DFT results

1. alpha-quartz SiO2 (P3221), Al on Si's site next to interstitial F, charge +1, spin 1/2, about C1 symmetry, nucleus: O with 2 Si at 1.59 to 1.63 Å, 2.62 Å from the atom with the most spin: DD-PBE0 on HSE06 geometries (remark: a lower, rearranged state exists; HSE06, which gave the structure, may spread the hole too far) ¹⁷O isotropic hyperfine coupling constant -0.68 MHz, anisotropic part b of the ¹⁷O hyperfine interaction (A∥ = a<sub>iso</sub> + 2b) -3.12 MHz, ¹⁷O quadrupole coupling constant -5.32 MHz, atomic spin population (Voronoi partitioning) 0.014 electrons